Calculated properties

When CdRh₂In (Fm3̄m) is calculated with HSE06, the DOS near EF (about ±0.4 eV) is 0.295 states/eV per atom and the maximum phonon frequency at Γ (simulation cell) is 190.0 cm-1.
When Cu₂CdHfS₂Se₂ (Fmm2) is calculated with PBEsol (remark: without LO-TO splitting), the highest phonon wavenumber at q = 0 (without LO–TO splitting) is 355 cm-1.
We ran PBEsol on Ba₃Al₂MoO₉ (P3̄m1) (at 6 GPa) (remark: without LO-TO splitting) and found that its highest phonon wavenumber at q = 0 (without LO–TO splitting) is 769 cm-1.
When PS₂ (C2) is calculated with rVV10, the calculated electronic band gap is 1.7 eV.
When MgPt₂Ga (I4/mmm) is calculated with SCAN+rVV10, the heat of formation is -0.9 eV per atom.
When KGaO2 (I-42d) is calculated with HSE06, the heat of formation is -1.9 eV per atom.
When ordered AsSbS₁.₅Se₁.₅ (R3m) is calculated with r2SCAN, the hole effective mass (harmonic mean over directions) is 0.572 m₀.
We ran HSE06 on Pt₂AuZn₃ (P4/mmm) (at 1.5 GPa) and found that its calculated electronic band gap is 0.0 eV.
When CsCl-type PdIn is calculated with HSEsol, the V/N is 17 Å³ per atom.
We ran SevenNet-0 (machine-learned potential) on Mg₃Au₂Ag₃ (P6̄2m) and found that its heat of formation is -0.4 eV per atom.
When CdSiBr₆ (R3̄) is calculated with r2SCAN, the lowest ω_opt(Γ) (< 0 if imaginary) is 47.97 cm-1, the ⟨ε∞⟩ is 4.754 and the orientationally averaged refractive index in the long-wavelength limit is 2.180.
When HfTi5Fe4Ni2 (I4/mmm) is calculated with r2SCAN, the V/N is 13 Å³ per atom.